Calculations on BeHg6Te7 (No. 146) with PET-OMAD-S (machine-learned potential) yield a VRH shear modulus G of 14.58 GPa, an E_Hill of 39.23 GPa, an elastic constant C11 of 65.74 GPa, an elastic constant C12 of 31.79 GPa, an elastic constant C13 of 27.98 GPa and an elastic constant C33 of 72.82 GPa.